Simulation summary

Formula  System  Functional  Remark  Result
α-cristobalite SiO2(101) surface with 4.9 single silanol groups/nm²  reaction O-W(NtBu)2(NMe2)* + H2S → O-W(NtBu)2(SH)* + HNMe2 (co-reactant's ligand exchange; following O-H* + W(NtBu)2(NMe2)2 → O-W(NtBu)2(NMe2)* + HNMe2; the grafted W is bonded to one O of the surface), A_cell = 1.63 nm²  transition-state theory on rev-vdW-DF2//r2SCAN+rVV10  r2SCAN+rVV10 missed its lab check on barriers; a lower path may exist  decadic logarithm of the unimolecular rate constant (s⁻¹) for reaction of the adsorbed complex at 300 °C 4.0; decadic logarithm of the unimolecular rate constant (s⁻¹) for reaction of the adsorbed complex at 400 °C 5.3
hydroxylated monoclinic HfO2(-111), with 2.3 terminal OH and 2.3 bridging OH per nm²  reaction O-H* + O-SiCl3* → (O)2SiCl2* + HCl (later ligand exchange; following O-H* + SiCl4 → O-SiCl3* + HCl; the grafted Si is bonded to two O of the surface), 1.31 nm² cell  transition-state theory on RPBE//r2SCAN+rVV10  r2SCAN+rVV10 missed its lab check on barriers; other bonds change too; the forward barrier counts from a state in which a bond has already changed; the products lie above the transition state; the saddle may be that of another motion  log10 of the rate constant of crossing the barrier from an intermediate in s⁻¹, 100 °C 2.9; log10 of the rate constant of crossing the barrier from an intermediate in s⁻¹, 200 °C 5.2; log10 of the rate constant of crossing the barrier from an intermediate in s⁻¹, 300 °C 6.7; log10 of the rate constant of crossing the barrier from an intermediate in s⁻¹, 400 °C 7.8
hydroxylated m-ZrO2(001) with 7.5 bridging OH per nm²  reaction O-H* + TaCl5 → O-TaCl4* + HCl (first ligand exchange), A_cell = 1.07 nm²  transition-state theory on r2SCAN+rVV10  this method missed its lab check on barriers; a higher saddle may lie on the way; a lower path may exist; the products lie above the transition state; the saddle may be that of another motion  log10 of the rate constant of crossing the barrier from an intermediate in s⁻¹, 100 °C -5.2; log10 of the rate constant of crossing the barrier from an intermediate in s⁻¹, 200 °C -1.2; log10 of the rate constant of crossing the barrier from an intermediate in s⁻¹, 300 °C 1.5; log10 of the rate constant of crossing the barrier from an intermediate in s⁻¹, 400 °C 3.4
H-precovered 4H-SiC(0001) surface with bilayer steps, bare only where the reaction needs open sites  reaction SiH3* + H* → SiH2* + H2(g) (elimination from an adsorbed fragment; the group's H leaves with the other site's H) at an atom of a step's edge and a top atom bonded to it (C-SiH3 and Si-H), in-plane supercell area 2.62 nm²  transition-state theory on rev-vdW-DF2//r2SCAN+rVV10  not checked against measurements  base-10 logarithm of the rate constant (s⁻¹) at 1100 °C, with the start of the path as the reference state 2.7; base-10 logarithm of the rate constant (s⁻¹) at 1350 °C, with the start of the path as the reference state 4.4; base-10 logarithm of the rate constant (s⁻¹) at 1600 °C, with the start of the path as the reference state 5.7
β-Si3N4(0001) with 6.0 NH2 and 6.0 NH per nm²  etch step (*N)2(*NH)Ti(NH2) + HCl(g) → (*N)2(*NH)TiCl + NH3(g) (HCl replacing NH2; Ti in place of the reacting Si atom), 1.50 nm² cell  transition-state theory on HSE06-D3(BJ)//r2SCAN+rVV10 with a ωB97M-V cluster correction  r2SCAN+rVV10 missed its lab check on barriers; a higher saddle may lie on the way; the saddle covers only a later part of the step  log10 of the first-order rate constant (s⁻¹) for crossing the barrier from the path's starting structure at 25 °C 11.3; log10 of the first-order rate constant (s⁻¹) for crossing the barrier from the path's starting structure at 250 °C 12.1
otherwise H-covered Ge(001)-2×1  reaction F* + H* → HF(g) (recombinative desorption) at the two atoms of one dimer (Ge-F and Ge-H), 2.56 nm² cell  transition-state theory on HSE06-D3(BJ)//r2SCAN+rVV10  r2SCAN+rVV10 missed its lab check on barriers  log10 of k in 1/s for the activated step at a temperature of 300 °C -2.4; log10 of k in 1/s for the activated step at a temperature of 400 °C 0.0; log10 of k in 1/s for the activated step at a temperature of 500 °C 1.7
unmodified α-Al2O3(0001) surface  ligand transfer O* + COF2 → O-COF* + F*, which hands F to a top Al atom (originally bonded to 3 O), 1.37 nm² slab cell  transition-state theory on r2SCAN+rVV10  not checked against measurements; a barrierless path may exist; a higher saddle may lie on the way; the saddle covers only a later part of the step  common logarithm of the elementary-step rate constant in s⁻¹ at 150 °C, referenced to the adsorbed state 9.3; common logarithm of the elementary-step rate constant in s⁻¹ at 250 °C, referenced to the adsorbed state 9.9; common logarithm of the elementary-step rate constant in s⁻¹ at 350 °C, referenced to the adsorbed state 10.3
Si(111) surface with each topmost Si atom capped by a single CH3  etch step (*Si)3Si(CH3) + HF(g) + HF(g) → (*Si)3SiF + CH4(g) + HF(g) (HF replacing CH3, with a second HF as the proton's relay), A_cell = 1.15 nm²  transition-state theory on HSE06-D3(BJ)//r2SCAN+rVV10 with a CCSD(T) cluster correction  r2SCAN+rVV10 missed its lab check on barriers; a lower path may exist  decadic logarithm of the barrier-crossing rate constant in s⁻¹ from the adsorbed state at 25 °C -29.6; decadic logarithm of the barrier-crossing rate constant in s⁻¹ from the adsorbed state at 250 °C -12.1; decadic logarithm of the barrier-crossing rate constant in s⁻¹ from the adsorbed state at 600 °C -2.9